DFT results

compound	space group	system	method	remark	result
In₂AlSb₂As(112̄0)	P3m1	t_film = 8.9 Å	DFT-PBE	doubtful: it includes the strain energy of another functional's geometry	surface energy 0.4 J/m²
SrGa₄(100)	I4/mmm	t_film = 8.8 Å	DFT-PBE	doubtful	density of states within about 0.2 eV of the Fermi level 0.380 states/eV per atom
HfSnO₄	P2/c	-	DFT-r2SCAN	-	calculated band gap 3.8 eV
MoSeTe	P6₃mc	2D sheet, 3-layer	DFT-HSE06	doubtful: the run may have ended in a false, metastable or unconverged electronic or spin state	electron affinity 3.3 eV